{"formula": "gaseous TaS2⁻", "case": "singlet, anion of: tantalum disulfide", "xc": "r2SCAN-D4//ωB97X-D3(BJ)", "ΔE_elec(triplet − singlet) [eV]": 0.10}
{"formula": "gas-phase ion-pair formation e⁻ + GeH2Ph → GeHPh⁺ + H⁻ + e⁻", "xc": "PBE0-D3(BJ)//ωB97X-D3(BJ)", "remark": "not checked against measurements", "thermochemical threshold E_th(0 K) [eV]": 9.60}
{"formula": "O atom loss from gas-phase CrOBr3⁻ to give CrBr3⁻", "xc": "ωB97M-V//ωB97X-D3(BJ)", "remark": "not checked against measurements; unsure, as CCSD(T) disagrees", "dissociation energy at 0 K [eV]": 4.22}
{"formula": "BCl3/r-SnO2(110) (clean)", "case": "adsorbed as the whole molecule, 0.78 per square nanometre", "xc": "rev-vdW-DF2//r2SCAN+rVV10", "remark": "not checked against measurements; depends on the slab's thickness; at best metastable, as a reacted form is lower in r2SCAN+rVV10", "adsorption energy (negative if bound) [eV]": -0.79}
{"formula": "gas-phase dissociative electron attachment e⁻ + Si(CH2tBu)Cl3 → Si(CH2tBu)Cl2 + Cl⁻", "xc": "r2SCAN-D4//ωB97X-D3(BJ)", "remark": "not checked against measurements", "thermochemical threshold E_th(0 K) [eV]": 1.04}
{"formula": "fluorinated α-Al2O3(0001), with 15.3 bridging F per nm², after adsorbing 1.5 HF per nm²", "case": "removal of one surface atom as AlF3(g), 1.37 nm² cell", "xc": "rev-vdW-DF2//r2SCAN+rVV10", "remark": "not checked against measurements; a rebuilt layer, which a real surface needn't reach; an upper bound", "E_rem, lowest value among the sites found, any ligands sourced from the surface [eV]": 2.69}
{"formula": "clean Si(001)-(2×1) surface with rebonded SB step edges", "case": "reaction H2O(g) → OH* + H* (dissociative adsorption) at the two atoms of the upper terrace's last dimer (bare Si and bare Si), surface cell area 4.73 nm²", "xc": "RPBE//r2SCAN+rVV10", "remark": "not checked against measurements; the steps were kept buckled, though a level form with spins is lower in some methods", "pre-reaction adsorption energy, negative when bound [eV]": -0.48, "reaction energy relative to the separated reactants [eV]": -2.06}
{"formula": "(Ca, Zr)-codoped w-GaN with Ca on 4.17% and Zr on 4.17% of cation sites", "case": "zero stress, one Ga44Ca2Zr2N48 special quasirandom structure (SQS)", "xc": "HSE06", "remark": "not checked against measurements", "longitudinal wave velocity along the c axis at constant electric displacement [km s⁻¹]": 7.71}
{"formula": "gaseous CrO2HEt", "case": "name: ethylhydridodioxochromium", "xc": "CCSD(T)//ωB97X-D3(BJ)", "remark": "not checked against measurements", "vertical ionization potential [eV]": 10.51, "AEA (anion rearranges) [eV]": 2.35}
{"formula": "an isolated pair of neutral In and Os atoms", "case": "lowest electronic state found, spin-unrestricted", "xc": "scalar-relativistic r2SCAN", "excess of α over β electrons at an interatomic distance of 0.4 Å": 3, "excess of α over β electrons at an interatomic distance of 0.5 Å": 3, "excess of α over β electrons at an interatomic distance of 0.6 Å": 1, "excess of α over β electrons at an interatomic distance of 0.7 Å": 1, "excess of α over β electrons at an interatomic distance of 0.8 Å": 1, "excess of α over β electrons at an interatomic distance of 0.9 Å": 1}
{"formula": "the reaction IrH(PF3)3* → IrH(PF3)2* + PF3* on Al/Ir-terminated IrAl(110)", "xc": "rev-vdW-DF2", "remark": "this method missed its lab check; the barrier may be too low, as DFT didn't follow the whole path", "E_a from the adsorbed reactant [eV]": 0.82}
{"formula": "gas-phase abstraction reaction of H atoms with CoCl2 to give CoCl and HCl", "xc": "CCSD(T)//ωB97X-D3(BJ)", "remark": "the same calculation in ωB97M-V missed its lab check on transition metals' reaction enthalpies; a large T1 diagnostic", "enthalpy of reaction at 298 K [kJ/mol]": -13.6}
{"formula": "CHNH2* → NH2* + CH* on Co(0001)", "xc": "r2SCAN+rVV10//rev-vdW-DF2", "remark": "the same calculation in rev-vdW-DF2 missed its lab check", "E_a from the adsorbed reactant [eV]": 1.02}
{"formula": "amorphous In-Ga-Zn oxide (In:Ga:Zn = 1:1:2)", "case": "In atom (bonded to 4 O and 1 H; to 4 O without the defect; 1.90 Å from the defect) at interstitial H (charge -1; as H on metal; nearest metals Zn at 1.7 Å, In at 1.9 Å, Ga at 2.9 Å, Zn at 3.4 Å and Zn at 3.5 Å)", "xc": "r²SCAN", "remark": "such values missed their lab check, which had only other elements; a learned potential made the glass; usually not the lowest form at this charge", "C_Q (e²qQ/h) of ¹¹⁵In [MHz]": 257, "EFG asymmetry parameter η": 0.35}
{"formula": "interstitial F at the coincidence interface of Al-terminated θ-CuAl2(001) with two sheets of graphene", "case": "interfacial area of 1.08 nm² per solute, 3:20 surface-cell matching, rotated 15°, strains of 3.5% and -0.4% applied to the graphene", "xc": "r2SCAN+rVV10", "remark": "the same calculation in r2SCAN missed its lab check; an idealized interface, with no sites tried inside the graphene", "Rice-Wang strengthening potency per solute atom for solute remaining on graphene after fracture (negative for an embrittler) [eV]": 3.63, "change in the work of separation per area (solute on the graphene fracture surface) [J/m²]": 0.54}
{"formula": "orthorhombic copper monoselenide", "case": "r2SCAN-relaxed structure, a < b < c", "xc": "r²SCAN", "specific Sharvin conductance, (001) plane [×10¹⁵ S/m²]": 0.129, "specific Sharvin conductance, (100) plane [×10¹⁵ S/m²]": 0.398, "specific Sharvin conductance, (010) plane [×10¹⁵ S/m²]": 0.368, "specific Sharvin conductance, (110) plane [×10¹⁵ S/m²]": 0.383, "specific Sharvin conductance, (101) plane [×10¹⁵ S/m²]": 0.390, "specific Sharvin conductance, (011) plane [×10¹⁵ S/m²]": 0.343}
{"formula": "adsorbed CH3N(CH2)NH2 on Mo(110)", "xc": "RPBE//rev-vdW-DF2", "remark": "the same calculation in rev-vdW-DF2 missed its lab check", "formation energy (gas-phase references: CH4, NH3, H2) [eV]": 3.32}
{"formula": "amorphous InGaZnO4 (cooled at 270 K/ps)", "case": "O atom (neighbours Ga at 1.83 Å (which has 5 O), Zn at 1.90 Å (4 O), Zn at 1.94 Å (4 O); 3.6 Å from the defect) at an O vacancy holding one H (charge +1; as H on metal; the missing O was bonded to 2 In and 2 Ga; nearest metals Ga at 1.9 Å, In at 2.2 Å, Ga at 2.6 Å, In at 2.8 Å and In at 3.5 Å)", "xc": "r²SCAN", "remark": "not checked against measurements; a learned potential made the glass; without the cell's charged background, about 0.2 eV higher per unit of positive charge; with the core hole its sign may differ", "initial-state contribution to the O 1s binding energy shift from the average over O atoms in the defect-free film [eV]": -0.80, "initial-state contribution to the O 1s binding energy shift, referenced to the same atom with no defect present [eV]": -0.75}
{"formula": "monoclinic hafnia", "case": "C_{O}-H_{i}, 3-fold Hf-coordinated O site, mean distance 2.08 Å, total magnetic moment 1 μB for q = +2 and 0 μB for q = +1", "xc": "DD-r2SCAN", "remark": "it has rearranged away from the named sites; one charge is never the lowest (negative U); the host also self-traps holes; such values missed their lab check", "spectral width of the emission at T = 0 K (h⁺ capture, initial q = +1) [eV]": 0.56}
{"formula": "gas-phase reaction SiMeCl3 + H2O → SiMeCl2(OH) + HCl", "xc": "transition-state theory on r2SCAN-D4//PBE0-D3(BJ)", "remark": "not checked against measurements; the barrier from the reactants' complex may be much higher", "lg(k′/s⁻¹) at 200 °C and 100 Pa coreactant partial pressure, pseudo-first-order": -5.2, "lg(k′/s⁻¹) at 300 °C and 100 Pa coreactant partial pressure, pseudo-first-order": -3.9, "lg(k′/s⁻¹) at 400 °C and 100 Pa coreactant partial pressure, pseudo-first-order": -2.9}
{"formula": "aluminum-doped Hf0.5Zr0.5O2 in the polar Pca2_1 phase, Al on 6.25% of cation sites with compensating V_O on 1.56% of O sites", "case": "single-domain (001) epitaxial film at -1% in-plane biaxial strain, single Hf15Zr15Al2O63 SQS, 1 ∥ long axis, 3 ∥ polarization defined relative to the fluorite phase", "xc": "LDA", "remark": "not checked against measurements", "stress-form piezoelectric constant (e33) [C/m²]": -0.91, "stress-form piezoelectric constant (e31) [C/m²]": -0.54, "stress-form piezoelectric constant (e32) [C/m²]": -1.31, "stress-form piezoelectric constant (e15) [C/m²]": -0.01, "stress-form piezoelectric constant (e24) [C/m²]": 1.03}
{"formula": "SiC (silicon carbide)", "sg": "P63mc, No. 186", "case": "Al on C's site at the single Shockley stacking fault (3,1) on (0001), charge state -1 in 4H, measured from its bulk cubic site on whichever side of the polar fault is lower in energy, Zhdanov numbers listed towards the Si-terminated face", "xc": "HSE06 on r2SCAN geometries (VASP)", "remark": "not checked against measurements; uncertain by about 0.005 eV from the potential step across the fault", "site energy at 0.9 Å from the fault center toward the cation face (cubic stacking) [eV]": -0.099, "site energy E_site in cubic (ABC) stacking at a distance of 1.6 Å from the central plane of the fault in the anion-face direction [eV]": 0.005}
{"formula": "the reaction CH3CH2I* → CH3CHI* + H* on Ru(0001)", "xc": "rev-vdW-DF2", "remark": "not checked against measurements", "energy of reaction with all species adsorbed separately [eV]": 1.46}
{"formula": "β-silicon nitride", "case": "Ca_{Si}, -2 charge state, 1 × 10²⁰ defects per cm³, excluding scattering by free carriers, isotropic average", "xc": "r2SCAN + T-matrix and Boltzmann transport", "remark": "this method missed its lab check on dopants that give free carriers; this method makes the pure crystal's conductivity far too high", "lattice thermal conductivity κ_L at room temperature in the mass-only approximation for defect scattering [W/(m K)]": 188}
{"formula": "HCl-modified hydroxylated α-quartz SiO2(0001), starting from 9.7 geminal silanols per nm² and adsorbing 5.6 HCl per nm²", "case": "surface unit cell of 1.44 nm²", "xc": "r2SCAN+rVV10", "remark": "from a provisional projection", "mean ICOHP per Cl-H bond, added Cl with 1 H neighbors [eV]": -7.12, "ICOBI-derived mean bond order of Cl–H bonds formed by added Cl having 1 H in the first coordination shell": 0.79}
{"formula": "gaseous Ge(OH)(Me-amd)⁺", "case": "doublet, cation of: (N,N'-dimethylacetamidinato)(hydroxo)germanium", "xc": "ωB97X-D3(BJ)", "distance between the germanium and oxygen atoms [Å]": 1.745, "shortest Ge–N bond length (central atom to ligand) [Å]": 1.908, "maximum centre-to-ligand Ge–N distance [Å]": 1.915, "∠N–Ge–N [°]": 69, "minimum N-Ge-O angle [°]": 111, "θ_max(N–Ge–O) [°]": 112}
{"formula": "gaseous TaMeCl2", "case": "name: dichloro(methyl)tantalum", "xc": "PBE0-D3(BJ)//ωB97X-D3(BJ)", "remark": "the singlet is spin-contaminated, so the true gap may differ much; a ground state's spin is unsure", "relative electronic energy of the singlet (triplet = 0) [eV]": 0.09}
{"formula": "insertion SiBr4(g) + SiCl2(g) → SiBr3SiBrCl2(g)", "xc": "r2SCAN-D4//ωB97X-D3(BJ)", "remark": "the same calculation in ωB97M-V missed its lab check on activation energies", "enthalpy of the singlet transition state relative to the separated reactants at 298 K [kJ/mol]": 23.0}
{"formula": "wurtzite gallium(III) nitride", "sg": "P63mc, No. 186", "case": "Mo_{i}", "xc": "HSE06", "remark": "a lower state may be missing; this method missed its lab check on levels", "free-to-bound emission linewidth at room temperature (electron capture in charge state +3) [eV]": 0.51}
{"formula": "N on Si's site in free-standing monolayer MoSi2N4", "xc": "r2SCAN+rVV10", "remark": "an unsure charge correction; such values missed their lab check", "(-/2-) defect level above the top of the valence band [eV]": 1.96, "(-/2-) defect level below the bottom of the conduction band [eV]": -0.06, "absolute (-1/-2) transition level (vacuum level = 0) [eV]": -3.51}
{"formula": "gas-phase dissociation triaz⁺ → (CH3)2CHNNN + iPr⁺", "case": "parent molecule: the neutral radical of the 1,3-diisopropyltriazenido ligand", "xc": "ωB97M-V//ωB97X-D3(BJ)", "remark": "not checked against measurements", "dissociation energy at 0 K [eV]": 1.35}
{"formula": "unpassivated clean InN(11-20) surface", "case": "reaction Sc (adatom) + In (top layer) → Sc (top layer) + In (adatom) (an adatom's exchange into the top layer), surface cell area 1.40 nm²", "xc": "transition-state theory on r2SCAN+rVV10", "remark": "not checked against measurements", "log10 k (s⁻¹) for barrier crossing starting from an intermediate, 400 °C": 12.2, "log10 k (s⁻¹) for barrier crossing starting from an intermediate, 550 °C": 12.3, "log10 k (s⁻¹) for barrier crossing starting from an intermediate, 700 °C": 12.3}